Simulation summary

r2SCAN run on Na5Ag3Se4 [P-43m] finished: electron effective mass = 0.14 m₀
PBE run on GeBi2Te4, sheet finished: E_vac − E_VBM = 5.20 eV
PBEsol run on trigonal Al2 N1 P1 [P3m1], Ge at the P position (Ge_P), 1 out of 9 (remark: doubtful) finished: total spin magnetic moment of the cell = 0.258 μ_B, maximum spin magnetic moment on a single atom = 0.051 μ_B
r2SCAN run on cubic ordered Cd0.75Zn0.25Te [P-43m], neutral Cd self-interstitial (Cd_i), cell size N_atoms = 32 finished: maximum displacement of a host atom from its unrelaxed position = 0.215 Å